HSE06 with spin–orbit coupling predicts that BrMoTe₄ in P1̄, No. 2 has an intrinsic Seebeck coefficient at 600 K of -479 μV K⁻¹ and an intrinsic Seebeck coefficient at 900 K of -344 μV K⁻¹.